According to DFT (PBEsol), Zr₄As₃N (Pm3̄m) has a bulk modulus K of 144 GPa.

At the PET-MAD-S 1.6 (machine-learned potential) level, BaRa₃Te₄ (Pm3̄m) shows a bulk modulus K of 25 GPa.

At the MACE-MPA-0 (machine-learned potential) level, FeNi₅W₂ (I4/mmm) shows a bulk modulus K of 232 GPa.

According to MACE-MPA-0 (machine-learned potential), YNi₄Sn₆ (I4̄2m) has a bulk modulus K of 84 GPa.

According to PET-OMat-S (machine-learned potential), Hf₄Te₃Se (C2) has a bulk modulus K of 114 GPa.

At the MACE-MPA-0+D3(BJ) (machine-learned potential) level, IrAsTe (Pca2₁) shows a bulk modulus K of 153 GPa.

According to PET-OMat-S (machine-learned potential), Fe₃CoPt₄ (P4/mmm) has a bulk modulus K of 180 GPa.

According to rVV10, TlCrO₂Cl₂ (Pmm2) has a bulk modulus K of 39 GPa.